First-principles data

* gas-phase dissociative ionization e⁻ + NiCl2(OMe2) → NiCl(OMe2) + Cl⁺ + 2 e⁻: CCSD(T)//ωB97X-D3(BJ) (remark: not checked against measurements) thermochemical threshold energy at 0 K 16.10 eV
* adsorbate-free β-Si3N4(0001) surface, band of the rock of CH3 bonded to N (mixed with the rock of CH3 bonded to C; the 3rd highest in wavenumber of 3 such; 2 modes per cell) at the reacting site after the step Hf(NEtMe)4 → Hf(NEtMe)3* + NEtMe*, 1.5 nm² cell: DFT (PBEsol) (remark: not checked against measurements; the product may have lower forms) infrared intensity (per cell, field normal to the surface) 0.2 km/mol
* monoclinic ZrO2 (P2_1/c, no. 14), defect pair of a calcium-on-zirconium substitution and a chlorine-on-oxygen substitution, charge -2, spin 1/2, on the O site with 3 Zr at a mean 2.09 Å, about C1 symmetry, nucleus: O with 4 Zr at 2.13 to 2.23 Å, 2.16 Å from the atom with the most spin: HSE06 hybrid DFT principal ¹⁷O hyperfine value (smallest in size) 2.57 MHz, principal ¹⁷O hyperfine value (middle in size) 3.66 MHz, principal ¹⁷O hyperfine value (largest in size) -5.33 MHz, core-polarization part of the isotropic ¹⁷O hyperfine coupling 0.69 MHz
* α-Al2O3, cadmium-on-aluminum substitution, charge +1, spin 1, about C3 symmetry, nucleus: Al with 6 O at 1.82 to 1.96 Å, 1.9 Å from the atom with the most spin, mean of 3 alike: r2SCAN on HSE06 geometries quadrupole coupling eQVzz/h of ²⁷Al -2.66 MHz, net spin on the atom (in its Voronoi cell) -0.004 electrons
* gas-phase protolysis NiCp2 + PH3 → Ni(PH2)Cp + CpH: transition-state theory with Eckart tunneling on ωB97M-V//ωB97X-D3(BJ) (remark: this method missed its lab check on rates) log10 of the rate constant in cm³ molecule⁻¹ s⁻¹ (100 °C, high-pressure limit) -31.8, log10 of the rate constant in cm³ molecule⁻¹ s⁻¹ (200 °C, high-pressure limit) -27.8, log10 of the rate constant in cm³ molecule⁻¹ s⁻¹ (300 °C, high-pressure limit) -25.1, log10 of the rate constant in cm³ molecule⁻¹ s⁻¹ (400 °C, high-pressure limit) -23.2
* amorphous HfO2 with 6.7 OH per nm², surface O atom (bonded to H and Hf, and to Ta of the adsorbate; donating an H bond to O; 1.5 Å below the adsorbate-free surface's top heavy atom) beside intact adsorbed TaF5, coverage 0.84 per nm²: r2SCAN+rVV10 (remark: one small patch, and a learned potential made the glass) bond length O-H 1.01 Å, bond length O-Hf 2.16 Å, bond length O-Ta (to the adsorbate) 2.10 Å, hydrogen-bond length from H to its acceptor (donated to O) 1.68 Å
* NbBr5···(CH3)2NNH2 reactant complex on the gas-phase protonolysis pathway to Nb(CH3N(CH3)NH)Br4 + HBr, singlet: r2SCAN-D4//ωB97X-D3(BJ) (remark: not checked against measurements) enthalpy at 298 K relative to the separated reactants -97.1 kJ/mol
* reaction 6 Al(CH3CH(CH2)CH3)3(g) + 1/2 [ScI3]2(g) → Al3Sc(s) + 3 Al(CH3CH(CH2)CH3)2I(g) + 12 CH3C(CH2)CH3(g) + 6 H2(g): CCSD(T) with measured sublimation enthalpies and rev-vdW-DF2's formation energy of the solid reaction enthalpy at 298 K 7.31 eV
* zinc-blende GaAs (F-43m), Bi on Ga's site, charge +2, atom: Ga with 4 As at 2.44 to 2.48 Å, 4.1 Å from the defect: PBEsol ΔSCF on r2SCAN geometries (remark: such values missed their lab check, which had only other elements; one k-point can split like atoms by about 0.3 eV) core-level Ga 2p binding-energy shift (relative to the perfect crystal) 0.47 eV
* Sc:ZrO2 in the antipolar Pbca phase, 12.5 cation% Sc, with compensating V_O on 3.12% of O sites, clamped to the polar phase's (111) plane at +2% biaxial strain, in its own lowest orientation, one quasi-random Zr28Sc4O62 cell: r2SCAN+rVV10 mean Bader charge of Sc 2.12 e, mean Bader charge of Zr 2.68 e, mean Bader charge of O -1.35 e
* zinc-blende GaSb (F-43m), S on Sb's site, charge +1, no free-carrier scattering, 1e20 defects/cm³: r2SCAN + T-matrix and Boltzmann transport (remark: this method missed its lab check on dopants that give free carriers; the defect's scattering is probably a little low) lattice thermal conductivity at 200 K 36.8 W/(m K), lattice thermal conductivity at 400 K 19.7 W/(m K), lattice thermal conductivity at 600 K 13.0 W/(m K)
* orthorhombic Sb2Se3 (Pnma, no. 62), lead-on-antimony substitution, on the 4c site with 6 Se neighbours at a mean 2.95 Å: DD-RSH-CAM (remark: spin-orbit coupling matters here, and is left out; this method missed its lab check) transition level above valence band (+1/-1) 0.28 eV, transition level below conduction band (+1/-1) 1.10 eV
* CuPd (Pm-3m, no. 221), in tension along [100], other stresses relaxed: RPBE (remark: so low a stress is rough, and there may be a later peak; past the first instability in r2SCAN) true tensile stress (at 5% tensile strain) 1.17 GPa, true tensile stress (at 6.2% tensile strain) 1.23 GPa, true tensile stress (at 6.9% tensile strain) 1.24 GPa, true tensile stress (at 7.5% tensile strain) 1.26 GPa, true tensile stress (at 7.8% tensile strain) 1.25 GPa, true tensile stress (at 8.1% tensile strain) 1.25 GPa
* Nb–O bond cleavage in NbO(OH)2-ONbO(OH)2 (a cluster model of Nb2O5) by HCl in aqueous solution, 3 further explicit waters, etchant at 1 mol/L, its parts already together, a path on which the metal first binds the new group: ωB97M-V/SMD//B3LYP-D4 (remark: this method missed its lab check; includes the metal's uptake of water; the metal may hold too few waters; forms with a further bridge, which can be much lower, were left out) Gibbs energy of the first transition state relative to the separated reactants (Nb-Cl forms, 25 °C) -31.3 kJ/mol, Gibbs energy of the intermediate relative to the separated reactants (with the bond whole and a new group other than water on the metal, 25 °C) -56.1 kJ/mol, Gibbs energy of the second transition state relative to the separated reactants (Nb-O breaks, 25 °C) -18.5 kJ/mol, Gibbs energy of the product complex relative to the separated reactants (25 °C) -32.2 kJ/mol
* COOH* → CO* + OH* on the Si-terminated ZrSi2(021) surface (c < a < b): optB88-vdW//rev-vdW-DF2 (remark: the same calculation in rev-vdW-DF2 missed its lab check; the barrier may be too low, as DFT didn't follow the whole path) activation barrier from the adsorbed reactant 0.67 eV
* amorphous-phase InGaZnO4, Ga atom (bonded to 4 O; 3.86 Å from the defect) at an O vacancy (charge +2; the missing O was bonded to 1 In and 2 Zn; nearest metals Zn at 2.0 Å, In at 2.2 Å, Zn at 2.4 Å, Ga at 2.7 Å and Ga at 2.7 Å): LAK on r2SCAN geometries (remark: such values missed their lab check; a learned potential made the glass) quadrupole coupling C_Q of ⁷¹Ga 10.4 MHz